With r2SCAN, we obtain for Zn on the Al site in AlV₇ (R-3m, #166) (on 1 of 4 sublattice sites) a density of states within about 0.4 eV of the Fermi level of 1.228 states/eV per atom.
Calculations on Ti3MoGa2 (P4/mmm) with HSEsol yield a density of states within about 0.2 eV of the Fermi level of 0.366 states/eV per atom.
With r2SCAN+rVV10, we obtain for the (110) facet of NiRu₄Y₅ (P4/mmm, #123) (thickness t = 9.5 Å) a work function of 3.66 eV.
With HSE12s, we obtain for the (010) surface of HfRhAs (Pnma) (7.8 Å film) a density of states within about 0.2 eV of the Fermi level of 0.349 states/eV per atom.
Calculations on a neutral Sc self-interstitial in BiSc₄Sb₂ (I-42d, #122) (28 atoms per supercell) with HSE06 yield a density of states within about 0.4 eV of the Fermi level of 0.797 states/eV per atom.
With rev-vdW-DF2, we obtain for Nb substituting for As in Ge2As2Te5 (P-3m1) (1 in 8) a calculated gap between filled and empty levels of 0.000 eV.
With optPBE-vdW, we obtain for FeMo₃V₄ (P4/mmm, #123) a density of states within about 0.4 eV of the Fermi level of 0.818 states/eV per atom, a spin polarisation near the Fermi level of 13.29 % and a largest spin moment on one atom of 1.027 μB.
With HSE06, we obtain for Se on the Ag site in Ag₂O₃ (Fdd2, #43) (Se doping level: 8.33%) a calculated widest gap near the Fermi level of 1.053 eV and a calculated gap between filled and empty levels of 0.000 eV.
With HSE06, we obtain for Ge on the Ta site in α-Ta₂C (on 1 of 18 sublattice sites) (remark: doubtful: it includes the strain energy of another functional's geometry) a substitution energy of 3.76 eV.
With PET-OMAD-S (machine-learned potential), we obtain for Au on the Al site (site 1 of 3) in orthorhombic Al₆Mn (on 1 of 24 sublattice sites) a substitution energy of -0.46 eV.
With PBEsol, we obtain for Al on the Si site (next to 1 Ge, 4 Si and 5 W) in WGeSi (P4mm, #99) (on 1 of 16 sublattice sites) a substitution energy of 0.17 eV.
Calculations on the (100) facet of AgNiLaSi₂ (P4/nmm, #129) (thickness t = 4.2 Å) with r2SCAN+rVV10 (remark: doubtful) yield a density of states within about 0.2 eV of the Fermi level of 0.483 states/eV per atom.
With r2SCAN, we obtain for the (100) facet of ordered Sr₀.₈Ca₀.₂S (I4/mmm, #139) (thickness t = 6.3 Å) a surface energy of 0.99 J/m².
Calculations on Hg₃CdSe₂S₂ (Cmm2, #35) with PBEsol yield a formation energy of -0.31 eV per atom.
Calculations on Ga₄Ag₄Se₇S (P1, #1) with LAK (remark: doubtful: it includes the strain energy of another functional's geometry) yield a formation energy of -0.60 eV per atom.
Calculations on a (10-10)-oriented film of ZnMo₂ (~12 Å thick ({211} of the parent cubic lattice), outermost Mo replaced by W) with PBEsol yield a calculated band gap of 0.00 eV.